Task: estimate the MACE-MPA-0 (machine-learned potential) result for Pt8CuCo (space group #65).
Answer: E_f -0.05 eV/atom

Task: estimate the r2SCAN result for Be2Ge2P3Sb (space group #5).
Answer: E_f -0.21 eV/atom